DFT results

PdBi [P63/mmc]; r2SCAN; ω_p 7.13 eV; √⟨v_F²⟩ 10.4 ×10⁵ m/s; λ × ρ_0 10.5 ×10⁻¹⁶ Ω m²; lowest plasma frequency ω_p 6.79 eV; maximum Drude plasma frequency 7.30 eV; ρλ product along the best axis 9.91 ×10⁻¹⁶ Ω m²
InIrO₄ [I4₁md]; r2SCAN; ω_p 0.39 eV; √⟨v_F²⟩ 1.42 ×10⁵ m/s; λ × ρ_0 509 ×10⁻¹⁶ Ω m²; lowest plasma frequency ω_p 0.22 eV; maximum Drude plasma frequency 0.44 eV; ρλ product along the best axis 401 ×10⁻¹⁶ Ω m²
Sr2CaPd3As4 [P-4m2]; r2SCAN; ω_p 3.08 eV; √⟨v_F²⟩ 4.68 ×10⁵ m/s; λ × ρ_0 25.3 ×10⁻¹⁶ Ω m²; lowest plasma frequency ω_p 1.64 eV; maximum Drude plasma frequency 3.59 eV; ρλ product along the best axis 19.1 ×10⁻¹⁶ Ω m²
Mn2FeZnC [P4/mmm]; r2SCAN; ω_p 2.38 eV; √⟨v_F²⟩ 2.65 ×10⁵ m/s; λ × ρ_0 25.3 ×10⁻¹⁶ Ω m²; lowest plasma frequency ω_p 2.32 eV; maximum Drude plasma frequency 2.49 eV; ρλ product along the best axis 24.4 ×10⁻¹⁶ Ω m²